Computed values

Formula  System  Functional  Remark  Result
amorphous In-Ga-O with In:Ga = 1:2  O atom (bonded to 3 Ga at 1.89 to 1.96 Å), defect-free, quenched sample 8  r2SCAN with semicore states  such values missed their lab check; a learned potential made the glass  C_Q (e²qQ/h) of ¹⁷O 4.17 MHz
amorphous In-Ga-O with In:Ga = 2:1  O atom (bonded to 2 In and 1 Ga at 1.82 to 2.17 Å), defect-free, quenched sample 3  LAK on r2SCAN geometries  such values missed their lab check; a learned potential made the glass  C_Q (e²qQ/h) of ¹⁷O 4.11 MHz
amorphous In-Ga-O with In:Ga = 3:1  O atom (bonded to 4 In at 2.12 to 2.58 Å), defect-free, quenched sample 5  r2SCAN with semicore states  such values missed their lab check; a learned potential made the glass  C_Q (e²qQ/h) of ¹⁷O 6.65 MHz
amorphous In-Ga-Zn oxide (In:Ga:Zn = 2:3:1)  O atom (bonded to 3 In and 1 Zn; 3.90 Å from the defect) at interstitial H (charge -1; as H on metal; nearest metals In at 1.9 Å, In at 2.0 Å, Ga at 2.7 Å, In at 3.1 Å and Zn at 3.2 Å)  r²SCAN  such values missed their lab check; a learned potential made the glass; usually not the lowest form at this charge; includes a lasting rearrangement of the glass  C_Q (e²qQ/h) of ¹⁷O -2.49 MHz; ηQ 0.30